Compound  Case  Method  Remark  Result
a-Al2O3 with a surface OH coverage of 7.2 per nm²  reaction MoOF4 → MoOF3* + F* at a full inhibitor layer of acetylacetone (enol) (bound by Hacac + OH* → C5H7O2* + H2O; 3.6 per nm²), less one molecule per cell,, supercell area of 1.11 nm²  r²SCAN+rVV10  not checked against measurements; in the adsorbed product the ligand only bridges to the surface; one patch of a glass that a learned potential made; the slab has a lower form  E(adsorbed products) − E(separated reactants) -1.67 eV
bare Ru(0001)  reaction HfCpCl3 → C5H4Cl3Hf* + H* (by C-H scission; HfCpCl3 = trichloro(cyclopentadienyl)hafnium) at a full inhibitor layer of butanethiol (bound by BuSH → C4H9S* + ½ H2; 5.7 per nm²), less one molecule per cell,, 1.57 nm² cell  optB88-vdW//r²SCAN+rVV10  not checked against measurements  E(adsorbed products) − E(separated reactants) 0.38 eV
methyl-terminated amorphous SiO2 with residual OH (2.8 Si-CH3 and 1.4 OH per nm²), a model of SiOCH  reaction Hacac → acac* + H* (by O-H scission, opening one of the surface's Si-O bonds; Hacac = acetylacetone (enol)), supercell area of 1.45 nm²  ωB97M-V//r²SCAN+rVV10  not checked against measurements; one patch of a glass that a learned potential made; the slab may have a lower form  E(adsorbed products) − E(separated reactants) -1.08 eV
CH3NH* → CH3* + NH* on the Si-terminated C49-TiSi2(021) surface (a < c < b)  -  optB88-vdW//rev-vdW-DF2  not checked against measurements  reaction energy E_rxn, non-interacting separate adsorbates -0.65 eV
five-coordinate site of GaF3(01-12)  ligand transfer F* + Al(CH3)3 → CH3* + AlF(CH3)2, which hands CH3 to a top Ga atom (originally bonded to 5 F), cell area 2.01 nm²  ωB97M-V//r²SCAN+rVV10  not checked against measurements  net reaction energy including product desorption, relative to the separated reactants -0.59 eV; energy of the adsorbed products relative to the separated reactants, before desorption -2.51 eV; desorption energy of the volatile product 1.92 eV
reaction Ti(CH3CH(CH3)O)(CH3C(CH3)O)* → Ti(CH3CH(CH3)O)* + CH3C(CH3)O* on N/Ti-terminated TiN(100)  -  optB88-vdW//rev-vdW-DF2  this method puts whole depositions too far uphill  reaction energy E_rxn, non-interacting separate adsorbates 2.03 eV
dissociation of adsorbed cyclo[C(CH2CH3)CH2CH2CHCHCH] into cyclo[C(CH2CH3)CH2CHCHCHCH]* and H* on Mo(321)  -  RPBE//rev-vdW-DF2  not checked against measurements  reaction energy E_rxn, non-interacting separate adsorbates -0.54 eV
elementary step RhCl3* → RhCl2* + Cl* at the Al/Rh-terminated (110) surface of RhAl  -  rev-vdW-DF2  this method puts whole depositions too far uphill  reaction energy E_rxn, non-interacting separate adsorbates -0.93 eV
H-terminated Si0.5Ge0.5(100)-(2×1) with one H per dimer atom  etch step (*Ge)2(*SiH)GeH + O(g) → (*Ge)2(*SiH)Ge• + OH(g) (O• taking H), in-plane cell area of 1.22 nm²  rev-vdW-DF2//r²SCAN+rVV10  not checked against measurements; one random arrangement of the alloy; other bonds change too  energy of the separated products relative to the separated reactants -1.62 eV
the reaction BC* → B* + C* on Al/Ni-terminated NiAl(110)  -  rev-vdW-DF2  not checked against measurements  reaction energy E_rxn, non-interacting separate adsorbates 0.02 eV
bond scission in adsorbed SiF3 yielding SiF2* + F* on the Ni/Si termination of NiSi(010) (Miller indices for b < a < c)  -  r²SCAN+rVV10//rev-vdW-DF2  not checked against measurements  reaction energy E_rxn, non-interacting separate adsorbates -0.42 eV
amorphous Si3N4 with 4.3 NH2 and 4.3 NH per nm²  reaction N-H* + AlHMe2 → N-AlMe2* + H2 (AlHMe2 = hydridodimethylaluminium), 1.16 nm² cell  rev-vdW-DF2//r²SCAN+rVV10  not checked against measurements; its edge-sharing tetrahedra may be unusually reactive; one patch of a glass that a learned potential made; the slab has a lower form  energy of the separated products relative to the separated reactants -1.93 eV
clean Si(001)-(2×1) apart from the reaction site  reaction SiH2Cl* → SiH2* + Cl* (decomposition of an adsorbed fragment; the group's Cl moves to a surface Si atom that is three or more bonds from its site, and its Si atom bonds to a surface Si atom that is two bonds from its site) at the two atoms of one dimer (Si-SiH2Cl and Si-Cl), surface supercell of 2.36 nm²  RPBE//r²SCAN+rVV10  not checked against measurements; a state with two lone dangling bonds may have a lower, spin-polarized form  reaction energy ΔE -0.28 eV
Si22C22O33H66 model of organosilicate glass (SiCOH) with a methyl-to-silicon ratio of 1  reaction Si-O + HCl → Si-Cl + H-O of one molecule with one Si-O bond, for one representative 1.63 Å Si–O bond, attacked Si coordinated by 3 O and 1 C, leaving O by 2 Si, Si–O–Si angle 145°  r²SCAN+rVV10  this method missed its lab check on reaction energies; the glass is a bond-switching model  reaction energy relative to the gas-phase molecule and the pristine glass (negative = exothermic) 0.08 eV
the reaction AlH3(N(CH3)3)* → AlH3* + N(CH3)3* on Al/Sc-terminated Al3Sc(111)  -  r²SCAN+rVV10//rev-vdW-DF2  this method puts whole depositions too far uphill  reaction energy E_rxn, non-interacting separate adsorbates -0.02 eV
CH3C(CH2)CH3 ligand transfer from adsorbed Ti(CH3C(CH2)CH3)Cl3 to the Al-terminated γ-TiAl(110) surface to leave adsorbed TiCl3  -  r²SCAN+rVV10//rev-vdW-DF2  this method puts whole depositions too far uphill; the energy of spin polarization is rev-vdW-DF2's; the slab's lower magnetic state isn't used  reaction energy E_rxn, non-interacting separate adsorbates 0.05 eV